Computed values

| Compound | Symmetry | Case | Method | Result |
|---|---|---|---|---|
| Al2BiP | I-42d, tetragonal | Sn incorporated on the P sublattice | r2SCAN+rVV10, against HSE06's band edges | defect's donor level, below the conduction-band bottom 1.14 eV; defect's acceptor level, above the valence-band top 0.66 eV; defect's deepest level, from the nearer band edge 0.66 eV |
| Th2FeB10(201) surface | Pbam, orthorhombic | NM calculation | r2SCAN | work function 3.80 eV |
| Nd5AlSe4 | I4/m, tetragonal | - | r2SCAN+rVV10 | density 6.52 g/cm³; energy above competing phases 2 meV/atom; states at Fermi level 0.34 per eV per atom |
| ordered HgSe0.25S0.75 | P3_121, trigonal | - | DD-r2SCANH with spin-orbit coupling | excess of the least direct gap over the band gap by DD-r2SCANH 0.04 eV |
| Y4TiN5(130) surface | I4, tetragonal | - | r2SCAN | surface energy 1.10 J/m² |
| CdAsP | Pna21 | carriers: holes | HSE06 with spin-orbit coupling where it matters, at 300 K | density-of-states mass of the holes in HSE06 2.84 mₑ |
| La3Sb2Te | Immm | - | PBEsol | shear modulus 32 GPa; Young's modulus 80 GPa |
| Na2CuAs | Cmcm | - | r2SCAN+rVV10 | elongation of the equilibrium shape 1.48; flatness of the equilibrium shape 1.23; share of the equilibrium shape on its main form of face 36 %; mean surface energy of the equilibrium shape 0.67 J/m²; formation energy of a 5 nm particle -0.344 eV per atom; sphericity of the equilibrium shape 0.89 |
| BaGa2Se4 | Cccm, orthorhombic | - | r2SCAN+rVV10 | volume 28.6 Å³ per atom |
| ScRhAl(100) surface | Pnma, orthorhombic | - | r2SCAN | surface energy 1.67 J/m² |
| NbNiAs | Pnma, orthorhombic | - | r2SCAN | shear modulus 79 GPa; Young's modulus 209 GPa |
| LaNi3CuZn | P2/m, monoclinic | - | r2SCAN | bulk modulus 125 GPa |
| Sr2RhZn | R3m, rhombohedral | - | r2SCAN | shear modulus 10 GPa; Young's modulus 27 GPa |
| In2HfO5 | Cmcm, orthorhombic | - | HSE06 | calculated least direct gap 4.16 eV |
| Nb16V15TeO80 | Cm, monoclinic | - | r2SCAN | volume 16.5 Å³ per atom |
| Ag2CdSiTe2S2 | C2 | - | HSE06 | calculated band gap 1.63 eV |
| Ti6N5 | C2/m | - | r2SCAN | adsorption energy of OH by r2SCAN -1.31 eV; adsorption energy of Cl by r2SCAN -2.33 eV; adsorption energy of Cl less that of OH by r2SCAN -1.015 eV |
| BaPdBi(11-21) surface | P-6m2, hexagonal | - | r2SCAN | work function 3.29 eV |
| half-Heusler ZrIrAs | - | - | r2SCAN | energy of the cheapest swap of two unlike atoms 4.11 eV |
| BaCN2 | I4/mcm | - | r2SCAN | net magnetic moment 0.00 μB per atom |
| Ca3In2Ge3O12 | Ia-3d, cubic | - | a search for hops corrected in HSE06 (with a learned potential, which alone relaxed some or all structures) | migration barrier for interstitial Cu along the easiest path, by HSE06 0.692 eV |
| Ba3Pt4Bi4 | C2/m, monoclinic | - | r2SCAN | density 10.39 g/cm³; energy above competing phases 24 meV/atom; cohesive energy 4.23 eV/atom; states at Fermi level 0.50 per eV per atom |
| LaMnGe2 | Cmcm, orthorhombic | - | r2SCAN | energy of the cheapest swap of two unlike atoms 1.39 eV |
| silicon monoselenide | Pnma, orthorhombic | - | r2SCAN+D4 | exfoliation energy without the dispersion term 14.29 meV/Å² |